Relaxed structures from a DFT study of interstitial H near the interface of Si3N4 on the polar faces of GaN

They can include metastable forms and reference structures, such as a clean host or a free molecule. Learned potentials proposed many of the starting structures, and made any amorphous part.

A periodic cell (Ga75H22N146Si50, charge +1), relaxed in r2SCAN:
293
Lattice="11.4786 0 0 -0.4415 11.4701 0 -0.2932 -0.2245 23.9293" pbc="T T T"
H 7.233 10.329 0.026
N 10.152 1.227 0.456
N 0.021 6.628 0.55
N 9.175 4.398 0.69
N 6.989 1.966 0.806
N 6.129 4.98 0.76
N 2.164 8.858 0.831
N 10.537 9.638 0.781
N 4.301 11.088 0.799
N 1.684 0.434 0.853
N 3.835 2.712 0.851
N 0.752 3.564 0.852
N 3.052 5.776 0.865
N 8.301 7.359 0.925
N 5.26 8.08 0.889
N 7.413 10.409 1.016
Ga 8.734 2.5 1.254
Ga 10.129 7.844 1.342
Ga 9.229 10.972 1.315
Ga 0.399 1.678 1.364
Ga 5.688 3.175 1.407
Ga 10.941 4.878 1.419
Ga 4.75 6.263 1.4
Ga 1.778 7.031 1.355
Ga 0.839 10.183 1.384
Ga 6.524 0.276 1.454
Ga 3.372 0.901 1.462
Ga 2.578 4.086 1.462
Ga 7.842 5.565 1.451
Ga 6.994 8.618 1.548
Ga 3.914 9.335 1.496
N 0.359 1.75 3.343
N 8.799 2.515 3.271
N 10.969 4.845 3.339
N 1.694 7.101 3.345
N 10.109 7.859 3.306
N 9.222 10.946 3.294
N 6.535 0.208 3.409
N 3.476 0.958 3.414
N 5.655 3.272 3.371
N 2.573 4.012 3.409
N 7.877 5.562 3.374
N 4.816 6.33 3.376
N 3.911 9.374 3.416
N 0.817 10.133 3.363
N 7.004 8.625 3.455
Ga 7.017 2.01 3.948
Ga 1.685 0.46 3.983
Ga 10.093 1.245 3.982
Ga 3.903 2.746 4.022
Ga 0.804 3.522 3.987
Ga 9.214 4.281 3.97
Ga 6.105 5.046 4.005
Ga 3.026 5.82 3.966
Ga -0.049 6.616 4.006
Ga 8.354 7.35 4.001
Ga 5.234 8.095 4.045
Ga 2.123 8.87 4.012
Ga 10.532 9.657 3.965
Ga 7.46 10.437 3.995
Ga 4.346 11.167 4.053
N 10.101 1.238 5.949
N 7.019 2.01 5.926
N 0.817 3.531 5.947
N 9.227 4.298 5.923
N 3.027 5.826 5.936
N 8.352 7.371 5.946
N 10.535 9.667 5.928
N 1.699 0.475 5.969
N 3.91 2.761 5.985
N 6.124 5.06 5.952
N -0.057 6.605 5.957
N 5.237 8.12 5.983
N 2.138 8.893 5.964
N 7.465 10.433 5.951
N 4.352 11.18 6.006
Ga 7.9 5.581 6.537
Ga 6.577 0.23 6.575
Ga 3.457 0.984 6.612
Ga 0.384 1.755 6.6
Ga 8.779 2.517 6.563
Ga 5.688 3.272 6.565
Ga 2.582 4.05 6.578
Ga 10.991 4.812 6.576
Ga 4.787 6.327 6.575
Ga 1.72 7.105 6.582
Ga 10.112 7.899 6.587
Ga 7.013 8.648 6.565
Ga 3.901 9.386 6.595
Ga 0.813 10.162 6.6
Ga 9.224 10.928 6.599
N 6.575 0.228 8.546
N 8.787 2.53 8.516
N 5.692 3.284 8.528
N 2.589 4.051 8.549
N 11.017 4.819 8.533
N 7.909 5.606 8.474
N 4.79 6.331 8.523
N 1.732 7.118 8.53
N 10.125 7.933 8.541
N 7.008 8.662 8.516
N 3.901 9.382 8.543
N 3.466 0.99 8.609
N 0.397 1.76 8.58
N 0.822 10.161 8.578
N 9.227 10.932 8.568
Ga 7.027 2.019 9.143
Ga 9.227 4.337 9.1
Ga 6.153 5.088 9.1
Ga -0.039 6.632 9.126
Ga 8.353 7.392 9.105
Ga 5.248 8.114 9.126
Ga 4.371 11.146 9.127
Ga 1.68 0.455 9.215
Ga 10.097 1.25 9.178
Ga 3.925 2.81 9.152
Ga 0.847 3.543 9.231
Ga 3.025 5.834 9.189
Ga 2.144 8.884 9.216
Ga 7.461 10.428 9.188
Ga 10.553 9.7 9.28
N 9.228 4.386 11.025
N 6.17 5.099 11.037
N -0.037 6.673 11.046
N 8.367 7.434 11.023
N 10.088 1.26 11.119
N 7.037 2.031 11.101
N 3.023 5.823 11.141
N 5.257 8.101 11.065
N 4.339 11.112 11.117
N 1.713 0.438 11.237
N 3.943 2.795 11.174
N 0.856 3.547 11.238
N 2.16 8.867 11.18
N 7.431 10.446 11.173
N 10.57 9.776 11.325
Ga 3.493 0.981 11.435
Ga 5.743 3.34 11.645
Ga 10.991 4.905 11.637
Ga 6.522 0.253 11.72
Ga 8.825 2.606 11.66
Ga 7.912 5.678 11.679
Ga 4.81 6.314 11.69
Ga 10.112 7.928 11.735
Ga 7.012 8.627 11.702
Ga 0.357 1.742 11.85
Ga 1.691 7.077 11.816
Ga 3.938 9.301 11.755
Ga 2.619 4.086 11.941
Ga 9.14 11.027 11.879
Ga 0.933 10.111 12.035
H 0.259 1.47 13.377
N 9.088 2.958 13.506
N 6.159 0.437 13.567
N 5.912 3.582 13.641
N 10.837 5.238 13.562
N 8.101 5.766 13.614
N 4.952 6.215 13.595
N 10.004 7.829 13.628
N 6.993 8.294 13.584
H 6.752 4.184 13.693
N 1.426 7.142 13.738
N 4.069 8.767 13.747
N 3.042 4.198 13.804
N 9.016 0.009 13.963
H 0.023 4.558 13.989
N 1.557 9.828 13.977
Si 9.225 4.591 14.057
Si 8.406 7.432 14.149
Si 5.493 7.686 14.2
H 4.227 9.684 14.18
Si 4.601 4.735 14.327
Si -0.199 6.857 14.27
Si 6.133 1.982 14.402
H 0.472 2.634 14.444
Si 2.396 8.351 14.496
H 9.273 10.921 14.506
Si 7.356 -0.114 14.706
Si 9.025 1.738 14.687
N 0.566 3.431 15.077
H 4.55 0.123 15.191
H 4.958 2.037 15.207
Si 2.197 3.865 15.268
Si 0.849 10.543 15.298
N 7.476 1.555 15.377
N 1.438 0.751 15.548
N 9.27 4.326 15.715
N 10.624 10.573 15.732
N 10.185 1.841 15.935
N 3.213 2.639 15.942
N 5.693 7.659 15.906
N 8.462 7.887 15.851
N 6.458 10.222 15.886
N -0.381 6.794 16.018
N 4.702 4.721 16.064
N 4.286 0.056 16.172
Si 10.681 3.467 16.164
N 2.832 8.05 16.17
Si -0.129 0.732 16.349
Si 2.86 1.092 16.424
H 9.063 5.079 16.357
N 1.971 5.244 16.378
Si 7.024 8.627 16.425
Si 9.788 7.566 16.907
Si 4.379 7.853 16.941
N 1.263 9.957 16.933
Si 4.481 3.222 16.955
H 6.36 1.937 17.078
Si 5.165 10.736 17.056
Si 3.456 5.311 17.209
Si 0.521 5.747 17.155
Si -0.385 10.131 17.35
N -0.369 4.192 17.617
Si 2.507 9.112 17.646
N 5.6 2.209 17.704
N 4.274 9.405 17.724
H 6.803 6.008 17.823
N 2.457 1.313 18.042
N 10.268 8.866 17.987
N -0.178 0.245 18.051
N 9.387 6.39 18.073
N 4.078 6.605 18.1
N 7.082 8.76 18.14
N 6.815 0.052 18.205
N 3.49 3.934 18.204
H 1.983 0.573 18.533
H 8.759 2.107 18.637
N 0.604 6.723 18.596
Si 7.915 5.947 18.784
Si 7.359 10.322 18.916
Si 2.631 2.713 18.985
N 9.65 2.172 19.124
Si 10.067 3.854 19.052
Si 5.878 1.215 19.174
N 8.346 4.381 19.323
Si 10.555 6.481 19.364
N 2.076 8.811 19.379
Si 10.343 0.645 19.461
N 8.954 10.636 19.552
Si 6.477 8.082 19.712
Si 10.084 9.256 19.688
Si 4.266 6.221 19.84
N 4.937 -0.111 19.971
N 1.265 3.004 20.011
Si 1.591 7.231 19.971
N 10.913 4.953 20.08
N 3.781 2.265 20.155
N 5.42 4.854 20.172
N 7.486 6.824 20.23
N 2.551 5.818 20.286
N 9.885 7.72 20.331
N 4.878 7.862 20.291
N 6.612 9.701 20.333
N 6.383 2.431 20.357
Si 7.108 3.993 20.431
N 2.112 0.276 20.571
Si 1.101 4.629 20.639
N -0.058 9.85 20.646
Si 1.691 10.02 20.633
Si 3.748 0.705 20.827
Si 4.885 3.326 20.766
Si 4.754 9.681 20.825
Si 1.107 1.568 21.097
N 10.967 0.903 21.167
H -0.414 10.669 21.155
Si 8.674 7.326 21.474
H 0.151 8.202 21.535
N 0.691 7.338 21.58
N 3.12 9.834 21.714
Si 7.243 10.05 21.929
N 8.346 0.246 22.171
N 7.357 4.263 22.17
N 0.753 4.811 22.342
N 8.189 8.701 22.325
N 4.515 3.609 22.424
N 9.53 5.995 22.373
N 5.514 10.108 22.421
H 7.545 0.781 22.529
N 4.069 0.912 22.496
Si 9.783 1.233 22.52
N 10.109 3.009 22.533
N 1.663 2.28 22.569
H 5.495 6.099 22.551
Si -0.183 6.218 22.662
Si 8.959 4.368 22.84
Si 5.784 4.703 22.937
Si 4.043 10.801 22.979
Si 3.421 2.386 23.06
Si 0.366 3.334 23.061
H 1.935 8.637 23.739
H 10.179 9.399 23.688
H 7.956 7.296 23.843
H 5.002 7.919 23.799

A periodic cell (Ga75H22N146Si50, charge +2, net moment 1 μB), relaxed in r2SCAN:
293
Lattice="11.4786 0 0 -0.4415 11.4701 0 -0.2932 -0.2245 23.9293" pbc="T T T"
H 7.235 10.331 0.024
N 10.154 1.227 0.454
N 0.023 6.631 0.547
N 9.175 4.4 0.689
N 6.987 1.969 0.799
N 6.129 4.984 0.761
N 2.166 8.861 0.824
N 10.536 9.641 0.774
N 4.3 11.091 0.796
N 1.683 0.446 0.908
N 3.837 2.715 0.851
N 0.75 3.569 0.852
N 3.052 5.778 0.87
N 8.3 7.361 0.922
N 5.26 8.082 0.887
N 7.413 10.411 1.014
Ga 8.729 2.505 1.256
Ga 10.127 7.845 1.342
Ga 9.227 10.973 1.317
Ga 0.377 1.701 1.377
Ga 5.693 3.179 1.411
Ga 10.939 4.885 1.421
Ga 4.753 6.268 1.404
Ga 1.776 7.035 1.358
Ga 0.834 10.166 1.383
Ga 6.529 0.28 1.456
Ga 3.397 0.911 1.474
Ga 2.577 4.086 1.467
Ga 7.843 5.569 1.453
Ga 6.994 8.62 1.549
Ga 3.916 9.336 1.496
N 0.358 1.752 3.345
N 8.798 2.516 3.27
N 10.968 4.847 3.339
N 1.693 7.103 3.342
N 10.109 7.861 3.304
N 9.222 10.948 3.293
N 6.534 0.21 3.408
N 3.476 0.96 3.417
N 5.655 3.274 3.372
N 2.572 4.014 3.409
N 7.877 5.564 3.374
N 4.815 6.331 3.375
N 3.911 9.376 3.414
N 0.818 10.138 3.354
N 7.003 8.626 3.454
Ga 1.684 0.463 3.99
Ga 10.088 1.245 3.986
Ga 7.016 2.011 3.953
Ga 3.904 2.751 4.028
Ga 0.803 3.528 3.991
Ga 9.212 4.283 3.972
Ga 6.105 5.048 4.008
Ga 3.026 5.823 3.97
Ga -0.051 6.618 4.007
Ga 8.354 7.352 4.003
Ga 5.235 8.096 4.047
Ga 2.126 8.871 4.012
Ga 10.529 9.658 3.965
Ga 7.459 10.437 3.997
Ga 4.349 11.167 4.056
N 10.1 1.239 5.949
N 7.017 2.01 5.927
N 0.816 3.531 5.948
N 9.226 4.297 5.924
N 3.025 5.826 5.937
N 8.351 7.372 5.946
N 10.535 9.667 5.926
N 1.697 0.475 5.969
N 3.909 2.761 5.987
N 6.122 5.06 5.953
N -0.058 6.605 5.957
N 5.235 8.119 5.983
N 2.136 8.893 5.962
N 7.464 10.433 5.951
N 4.351 11.18 6.006
Ga 7.899 5.581 6.537
Ga 6.577 0.229 6.576
Ga 3.456 0.983 6.614
Ga 0.382 1.755 6.602
Ga 8.778 2.517 6.564
Ga 5.688 3.272 6.568
Ga 2.58 4.05 6.581
Ga 10.989 4.813 6.577
Ga 4.786 6.327 6.577
Ga 1.718 7.105 6.583
Ga 10.11 7.899 6.587
Ga 7.012 8.647 6.565
Ga 3.899 9.385 6.595
Ga 0.812 10.161 6.601
Ga 9.223 10.928 6.6
N 6.573 0.226 8.547
N 8.785 2.529 8.518
N 5.69 3.282 8.531
N 11.014 4.818 8.535
N 7.907 5.605 8.475
N 4.787 6.328 8.526
N 1.731 7.115 8.531
N 10.123 7.931 8.54
N 7.006 8.661 8.517
N 3.899 9.38 8.543
N 3.463 0.988 8.611
N 0.394 1.759 8.581
N 2.587 4.049 8.552
N 0.82 10.159 8.578
N 9.225 10.93 8.569
Ga 7.026 2.016 9.143
Ga 9.224 4.335 9.1
Ga 6.152 5.086 9.099
Ga -0.041 6.63 9.125
Ga 8.351 7.391 9.104
Ga 5.247 8.112 9.124
Ga 4.369 11.143 9.126
Ga 1.676 0.453 9.214
Ga 10.095 1.249 9.177
Ga 3.923 2.807 9.15
Ga 0.844 3.54 9.23
Ga 3.023 5.831 9.19
Ga 2.142 8.882 9.213
Ga 7.457 10.426 9.187
Ga 10.551 9.698 9.277
N 9.225 4.382 11.026
N 6.169 5.096 11.039
N -0.04 6.67 11.046
N 8.365 7.431 11.024
N 10.086 1.258 11.121
N 7.034 2.026 11.105
N 3.02 5.815 11.149
N 5.254 8.096 11.066
N 4.336 11.107 11.118
N 1.709 0.435 11.24
N 3.942 2.789 11.178
N 0.854 3.544 11.242
N 2.157 8.862 11.179
N 7.425 10.445 11.176
N 10.567 9.773 11.323
Ga 3.489 0.973 11.432
Ga 5.743 3.336 11.636
Ga 10.987 4.903 11.633
Ga 6.515 0.25 11.721
Ga 8.822 2.603 11.661
Ga 7.911 5.676 11.677
Ga 4.809 6.311 11.685
Ga 10.109 7.925 11.732
Ga 7.01 8.624 11.7
Ga 3.934 9.296 11.749
Ga 1.687 7.074 11.813
Ga 0.354 1.739 11.851
Ga 2.619 4.074 11.93
Ga 9.137 11.024 11.869
Ga 0.929 10.108 12.027
H 0.254 1.481 13.382
N 9.077 2.957 13.511
N 6.141 0.436 13.574
N 5.912 3.579 13.644
N 10.831 5.235 13.561
N 8.095 5.764 13.616
N 4.94 6.212 13.596
N 10.002 7.826 13.627
N 6.99 8.291 13.584
H 6.758 4.173 13.692
N 1.429 7.128 13.741
N 4.067 8.759 13.747
N 3.059 4.159 13.823
N 9 0.014 13.97
H 0.017 4.559 13.981
N 1.558 9.819 13.975
Si 9.218 4.589 14.057
Si 8.404 7.43 14.147
Si 5.491 7.684 14.198
H 4.226 9.679 14.174
Si 4.623 4.731 14.329
Si -0.203 6.855 14.268
Si 6.122 1.98 14.399
H 0.474 2.646 14.439
Si 2.396 8.344 14.495
H 9.258 10.922 14.506
Si 7.346 -0.114 14.709
Si 9.012 1.738 14.69
N 0.566 3.431 15.087
H 4.549 0.082 15.184
H 4.925 2.061 15.197
Si 2.179 3.895 15.277
Si 0.854 10.542 15.291
N 7.458 1.558 15.383
N 1.455 0.755 15.541
N 9.264 4.328 15.719
N 10.632 10.58 15.727
N 8.463 7.886 15.85
N 10.182 1.842 15.933
N 5.693 7.655 15.906
N 6.457 10.219 15.889
N 3.213 2.665 15.983
N -0.38 6.793 16.017
N 4.719 4.725 16.067
N 4.306 0.073 16.174
Si 10.671 3.469 16.168
N 2.833 8.045 16.173
Si -0.125 0.736 16.341
Si 2.874 1.071 16.424
H 9.06 5.086 16.356
N 1.975 5.252 16.386
Si 7.026 8.622 16.424
Si 9.79 7.568 16.905
Si 4.382 7.857 16.94
N 1.272 9.967 16.93
Si 4.534 3.239 16.966
H 6.39 1.936 17.083
Si 5.178 10.734 17.064
Si 3.465 5.323 17.205
Si 0.515 5.753 17.157
Si -0.378 10.134 17.346
N -0.365 4.193 17.617
Si 2.508 9.111 17.645
N 5.629 2.212 17.707
N 4.274 9.408 17.721
H 6.806 6.006 17.821
N -0.165 0.252 18.047
N 2.462 1.317 18.037
N 10.275 8.869 17.982
N 9.391 6.392 18.074
N 4.085 6.606 18.102
N 7.083 8.758 18.14
N 6.823 0.051 18.207
N 3.495 3.922 18.185
H 1.879 0.614 18.467
H 8.767 2.107 18.624
N 0.604 6.724 18.597
Si 7.919 5.948 18.783
Si 7.367 10.319 18.916
Si 2.636 2.707 18.994
N 9.653 2.172 19.12
Si 10.068 3.854 19.052
Si 5.893 1.211 19.183
N 8.35 4.382 19.322
Si 10.556 6.481 19.367
N 2.079 8.81 19.375
Si 10.346 0.647 19.459
N 8.961 10.637 19.545
Si 6.482 8.082 19.713
Si 10.09 9.257 19.684
Si 4.27 6.227 19.844
N 4.945 -0.11 19.97
N 1.275 3.003 20.016
Si 1.593 7.23 19.969
N 3.795 2.264 20.147
N 10.918 4.951 20.08
N 5.416 4.849 20.157
N 7.489 6.821 20.231
N 2.554 5.813 20.277
N 9.887 7.722 20.33
N 4.881 7.864 20.292
N 6.618 9.7 20.333
N 6.392 2.43 20.363
Si 7.116 3.993 20.432
N 2.115 0.279 20.558
Si 1.104 4.631 20.64
N -0.052 9.85 20.643
Si 1.696 10.021 20.624
Si 3.751 0.702 20.822
Si 4.894 3.323 20.772
Si 4.759 9.682 20.825
Si 1.106 1.562 21.097
N 10.967 0.903 21.165
H -0.411 10.665 21.154
Si 8.677 7.326 21.476
H 0.158 8.2 21.532
N 0.696 7.333 21.576
N 3.122 9.84 21.707
Si 7.247 10.05 21.931
N 8.347 0.247 22.17
N 7.355 4.269 22.168
N 0.759 4.807 22.343
N 8.193 8.702 22.326
N 4.515 3.61 22.424
N 9.534 5.994 22.37
N 5.517 10.108 22.419
H 7.546 0.779 22.532
N 4.067 0.913 22.492
Si 9.781 1.235 22.52
N 10.108 3.009 22.53
H 5.488 6.097 22.544
N 1.657 2.264 22.577
Si -0.179 6.217 22.663
Si 8.958 4.371 22.841
Si 5.784 4.705 22.942
Si 4.047 10.803 22.977
Si 3.426 2.386 23.062
Si 0.36 3.332 23.062
H 1.939 8.634 23.732
H 10.17 9.397 23.682
H 7.953 7.3 23.841
H 5.003 7.921 23.796

A periodic cell (Ga75H22N146Si50, net moment 1 μB), relaxed in r2SCAN:
293
Lattice="11.4786 0 0 -0.4415 11.4701 0 -0.2932 -0.2245 23.9293" pbc="T T T"
H 7.234 10.307 0.022
N 10.159 1.234 0.444
N 0.032 6.632 0.544
N 9.182 4.407 0.687
N 1.684 0.435 0.836
N 6.992 1.969 0.794
N 3.838 2.717 0.84
N 0.761 3.569 0.837
N 6.13 4.985 0.765
N 2.166 8.86 0.827
N 10.537 9.638 0.779
N 4.301 11.095 0.782
N 3.056 5.78 0.86
N 8.302 7.359 0.925
N 5.263 8.082 0.89
N 7.415 10.407 1.01
Ga 8.736 2.502 1.251
Ga 10.133 7.843 1.345
Ga 9.23 10.975 1.314
Ga 6.527 0.278 1.448
Ga 0.402 1.681 1.358
Ga 5.691 3.175 1.408
Ga 10.949 4.878 1.419
Ga 4.75 6.266 1.411
Ga 1.783 7.033 1.362
Ga 0.839 10.186 1.382
Ga 3.37 0.904 1.454
Ga 2.582 4.09 1.463
Ga 7.845 5.564 1.459
Ga 3.915 9.341 1.49
Ga 6.997 8.618 1.556
N 0.353 1.744 3.333
N 8.794 2.508 3.266
N 10.964 4.836 3.337
N 1.69 7.093 3.346
N 10.103 7.85 3.307
N 9.217 10.941 3.292
N 6.53 0.2 3.399
N 3.471 0.951 3.402
N 5.652 3.264 3.366
N 2.568 4.006 3.404
N 7.873 5.553 3.378
N 4.812 6.321 3.38
N 3.907 9.367 3.408
N 0.811 10.126 3.356
N 6.999 8.616 3.459
Ga 1.678 0.453 3.984
Ga 10.088 1.239 3.987
Ga 7.011 2 3.956
Ga 3.898 2.738 4.024
Ga 0.799 3.513 3.992
Ga 9.208 4.271 3.98
Ga 6.099 5.035 4.016
Ga 3.022 5.812 3.979
Ga -0.055 6.606 4.013
Ga 8.348 7.339 4.014
Ga 2.119 8.865 4.016
Ga 10.527 9.65 3.971
Ga 7.453 10.431 4.003
Ga 5.226 8.087 4.055
Ga 4.341 11.16 4.052
N 7.005 1.99 5.925
N 0.803 3.514 5.945
N 9.211 4.278 5.93
N 3.019 5.811 5.942
N 10.522 9.65 5.93
N 1.683 0.46 5.956
N 10.088 1.226 5.95
N 3.898 2.747 5.973
N 6.111 5.038 5.956
N -0.07 6.586 5.959
N 8.338 7.348 5.955
N 5.223 8.099 5.988
N 2.126 8.878 5.963
N 7.45 10.417 5.954
N 4.339 11.162 5.995
Ga 6.557 0.212 6.594
Ga 3.442 0.968 6.616
Ga 0.374 1.736 6.615
Ga 8.759 2.496 6.582
Ga 5.673 3.248 6.582
Ga 2.57 4.029 6.589
Ga 10.975 4.792 6.588
Ga 7.88 5.557 6.561
Ga 4.78 6.303 6.597
Ga 1.708 7.089 6.59
Ga 10.098 7.88 6.598
Ga 7 8.629 6.576
Ga 3.889 9.373 6.608
Ga 0.803 10.151 6.611
Ga 9.211 10.914 6.607
N 8.755 2.5 8.535
N 5.67 3.243 8.53
N 2.568 4.027 8.543
N 10.987 4.793 8.539
N 7.876 5.569 8.498
N 4.785 6.292 8.544
N 1.712 7.091 8.532
N 10.103 7.905 8.546
N 6.991 8.632 8.52
N 3.885 9.358 8.547
N 6.545 0.2 8.554
N 3.442 0.971 8.572
N 0.382 1.733 8.585
N 0.809 10.145 8.579
N 9.207 10.912 8.568
Ga 9.2 4.304 9.125
Ga -0.059 6.603 9.134
Ga 8.329 7.357 9.12
Ga 5.228 8.086 9.14
Ga 10.082 1.231 9.191
Ga 6.989 1.983 9.183
Ga 3.897 2.766 9.188
Ga 0.83 3.516 9.236
Ga 6.125 5.021 9.156
Ga 3.009 5.803 9.195
Ga 2.127 8.861 9.218
Ga 7.436 10.403 9.19
Ga 4.317 11.143 9.17
Ga 1.694 0.441 9.263
Ga 10.538 9.68 9.277
N 9.194 4.342 11.05
N 8.337 7.379 11.035
N 10.059 1.245 11.131
N 3.901 2.803 11.137
N 6.141 4.99 11.109
N 3.002 5.808 11.14
N -0.065 6.635 11.054
N 5.24 8.049 11.077
N 4.279 11.092 11.105
N 1.694 0.415 11.235
N 6.99 1.967 11.152
N 0.827 3.528 11.236
N 2.136 8.831 11.179
N 7.418 10.403 11.162
N 10.539 9.737 11.308
Ga 10.957 4.866 11.647
Ga 6.463 0.17 11.725
Ga 8.772 2.565 11.694
Ga 7.868 5.625 11.716
Ga 4.794 6.254 11.703
Ga 10.085 7.894 11.73
Ga 6.993 8.592 11.702
Ga 3.922 9.286 11.743
Ga 3.472 1.005 11.812
Ga 0.352 1.708 11.846
Ga 5.667 3.22 11.772
Ga 1.67 7.045 11.813
Ga 2.603 4.06 11.923
Ga 9.122 11.002 11.86
Ga 0.906 10.095 11.997
H 0.208 1.51 13.385
N 8.956 2.943 13.549
N 6.126 0.059 13.57
H 3.534 0.339 13.634
N 10.789 5.19 13.581
N 8.078 5.768 13.636
N 5.017 6.106 13.6
N 9.996 7.809 13.628
N 6.983 8.284 13.594
N 1.41 7.065 13.739
N 4.039 8.675 13.744
N 2.97 4.271 13.797
N 9.044 -0.011 13.934
N 5.612 3.15 13.887
H -0.014 4.526 13.993
N 1.453 9.714 13.974
H 6.584 3.431 14.078
Si 9.152 4.566 14.08
Si 8.399 7.414 14.15
H 4.237 9.606 14.143
H 3.037 11.152 14.058
Si 5.492 7.615 14.194
Si -0.219 6.822 14.261
Si 4.569 4.655 14.361
H 0.464 2.65 14.452
Si 2.36 8.293 14.486
H 9.339 10.956 14.484
Si 5.702 1.381 14.642
Si 6.982 11.172 14.628
Si 8.88 1.707 14.712
N 0.568 3.395 15.147
N 7.32 1.375 15.329
Si 2.189 3.904 15.263
Si 0.868 10.559 15.268
N 1.542 0.769 15.511
N 9.216 4.32 15.748
N 10.654 10.646 15.702
N 3.379 2.731 15.846
N 4.713 0.499 15.946
N 10.129 1.835 15.913
N 5.693 7.651 15.905
N 8.47 7.851 15.858
N 6.602 10.172 15.934
N -0.384 6.784 16.015
N 4.713 4.832 16.093
Si 10.633 3.46 16.172
N 2.802 8.029 16.174
Si -0.08 0.8 16.298
Si 3.041 1.169 16.285
H 9.051 5.107 16.361
N 1.959 5.251 16.397
Si 7.042 8.583 16.445
Si 9.807 7.577 16.9
Si 4.376 7.925 16.902
N 1.273 10 16.908
Si 5.289 10.866 16.934
Si 4.546 3.34 16.987
H 6.457 2.092 17.101
Si 3.45 5.392 17.205
Si 0.508 5.75 17.154
Si -0.374 10.192 17.319
N 4.245 9.579 17.522
N 11.084 4.205 17.616
Si 2.508 9.157 17.609
N 5.716 2.386 17.744
H 6.814 6.039 17.84
N 2.598 1.347 17.929
N -0.132 0.313 18.022
N 10.292 8.907 17.951
N 9.401 6.425 18.091
N 4.068 6.695 18.105
N 6.864 0.12 18.187
N 3.496 3.997 18.199
N 7.086 8.764 18.158
H 2.053 0.605 18.342
N 0.61 6.745 18.591
H 8.749 2.131 18.654
Si 7.93 5.983 18.798
Si 2.675 2.726 18.939
Si 7.379 10.355 18.89
N 9.648 2.2 19.124
Si 10.066 3.88 19.053
Si 5.92 1.274 19.164
N 8.358 4.418 19.34
N 2.114 8.843 19.345
Si 10.367 0.681 19.43
Si 10.571 6.505 19.375
N 8.985 10.666 19.514
Si 6.506 8.119 19.724
Si 10.112 9.287 19.656
Si 4.281 6.271 19.829
Si 1.609 7.262 19.948
N 4.981 -0.071 19.956
N 1.302 3.02 19.968
N 3.82 2.294 20.12
N 10.933 4.971 20.078
N 5.431 4.895 20.17
N 2.569 5.853 20.276
N 7.502 6.854 20.25
N 9.904 7.761 20.325
N 4.898 7.918 20.278
N 6.644 9.747 20.325
N 6.406 2.467 20.387
Si 7.119 4.032 20.443
N 2.146 0.314 20.512
Si 1.129 4.647 20.616
N -0.024 9.882 20.607
Si 1.722 10.058 20.591
Si 3.779 0.735 20.799
Si 4.899 3.363 20.762
Si 4.785 9.731 20.81
N 10.992 0.931 21.143
Si 1.133 1.592 21.059
H -0.383 10.697 21.121
Si 8.697 7.364 21.476
H 0.17 8.229 21.528
N 0.71 7.363 21.568
N 3.141 9.873 21.683
Si 7.264 10.09 21.923
N 8.366 0.281 22.149
N 7.364 4.303 22.179
N 0.776 4.826 22.324
N 8.21 8.741 22.325
N 4.516 3.637 22.417
N 9.55 6.021 22.366
N 5.533 10.144 22.411
H 7.564 0.821 22.499
N 4.08 0.938 22.475
Si 9.804 1.257 22.505
N 1.677 2.298 22.541
N 10.121 3.032 22.522
H 5.494 6.121 22.565
Si -0.16 6.234 22.652
Si 8.97 4.394 22.841
Si 5.786 4.724 22.945
Si 3.429 2.405 23.05
Si 0.381 3.35 23.045
Si 4.053 10.827 22.963
H 1.931 8.634 23.735
H 10.171 9.397 23.687
H 7.954 7.289 23.843
H 5.008 7.913 23.799
